Calculated properties

Task: estimate the r2SCAN result for orthorhombic Nb5Sn in Cmmm.
Answer: total magnetic moment per atom 0.00 μB per atom

Q: What does HSE06 give for cubic NaSrInWO6 in F-43m?
A: The total magnetic moment per atom is 0.00 μB per atom.

Q: What does r2SCAN give for tetragonal Pa3Al in I4/mmm?
A: The total magnetic moment per atom is 0.00 μB per atom.

Task: estimate the r2SCAN result for cubic Zr3Zn3N in Fd-3m.
Answer: total magnetic moment per atom 0.00 μB per atom

Task: estimate the HSE06 result for orthorhombic LiInSnO4 in Imma.
Answer: total magnetic moment per atom 0.00 μB per atom

Task: estimate the r2SCAN result for tetragonal La2PdAl4Ge2 in I4/mmm.
Answer: total magnetic moment per atom 0.00 μB per atom

Q: What does r2SCAN give for HfMoMn in Imma?
A: The total magnetic moment per atom is 0.00 μB per atom.

Q: What does r2SCAN give for tetragonal MgPd8 in I4/mmm?
A: The total magnetic moment per atom is 0.00 μB per atom.